{"compound": "isolated slab with 6 metal-atom layers built from bulk P42/nmc ZrO2 in the (101) orientation", "system": "indexed on a 3.6 × 3.6 × 5.2 Å cell, bare, doped with 1 Ce for Zr per 45 Å² cell, dopants in the outermost cation layer", "method": "r2SCAN+rVV10", "remark": "not checked against measurements", "average effective coordination number (ECN) of cerium atoms": 6.5, "average nearest-neighbor bond length of Ce [Å]": 2.312, "average Bader effective charge of Ce [e]": 2.39, "avg. bond-vector change (far from dopants) [Å]": 0.02}